Computed values

Crystal & Case & Functional & Remark & Reaction energy from the separated reactants to the adsorbed products [eV] & Energy of the separated products relative to the separated reactants [eV] & ΔE_des (gaseous product) [eV] \\
\hline
m-HfO2(-111) with surface chlorine in both bridging (6.9 nm⁻²) and terminal (2.3 nm⁻²) positions & reaction Cl* + MoF6 → F* + MoF5Cl, 1.31 nm² supercell & r2SCAN+rVV10 & not checked against measurements; includes the strain of a crowded layer & -0.37 & 0.02 & 0.39 \\